Simulation summary

Task: estimate the rev-vdW-DF2 result for the reaction Ti(CH3CH(CH3)O)4* + H* → Ti(CH3CH(CH3)O)3* + CH3CH(CH3)OH* on Al-terminated Al3Ti(110) (remark: the saddle is only one stage's, and another may be higher; DFT didn't follow the whole path).
Answer: Ti-O distance in the transition state (breaking bond) 2.07 Å, O-H distance in the transition state (forming bond) 1.29 Å, magnitude of the transition state's imaginary frequency (rigid slab) 1212 cm-1, net Bader charge on the adsorbate in the transition state -1.62 e and zero-point correction to the forward barrier -0.06 eV

Q: What does rev-vdW-DF2 give for the reaction Ti(CH3CH(CH3)O)2(NH)* → Ti(CH3CH(CH3)O)(NH)* + CH3CH(CH3)O* on N/Ti-terminated TiN(100)?
A: The Ti-O distance in the transition state (breaking bond) is 3.00 Å, the magnitude of the transition state's imaginary frequency (rigid slab) is 93 cm-1, the net Bader charge on the adsorbate in the transition state is -0.82 e and the zero-point correction to the forward barrier is -0.04 eV.